Computed values

| crystal | symmetry | functional | calculated band-gap energy [eV] |
|---|---|---|---|
| Sr<sub>2</sub>PtBr<sub>8</sub> | C2/m | HSE06 | 2.2 |
| Li<sub>4</sub>Y<sub>3</sub>PuSe<sub>8</sub> | R-3m | HSE06 | 2.1 |
| LiIr | P-6m2 | HSE06 | 0.0 |
| Ba<sub>2</sub>AuGaP | P2<sub>1</sub>/m | HSE06 | 0.0 |
| C<sub>10</sub>H<sub>14</sub>CuN<sub>2</sub>O<sub>6</sub>Se | P-1 | HSE06 | 3.4 |
| ZrIr<sub>2</sub>In<sub>7</sub> | I4/mmm | r²SCAN | 0.0 |
| CsLaZn2Br8 | R-3 | HSE06 | 4.3 |
| Ce<sub>2</sub>Fe<sub>17</sub>C<sub>3</sub> | R-3m | r²SCAN | 0.0 |